Q: What does r2SCAN give for the coincidence interface of RuAl(110) with Ti(0001) (matched at 10:18 surface cells, rotated by 5.3°, Ti strained by -2.2% and -4.2%) (remark: not checked against measurements; an idealized interface; the partner is strained, as a thick film wouldn't be)?
A: The work of separation on the RuAl side of the interface, with the RuAl interfacial layer left behind is 4.22 J/m².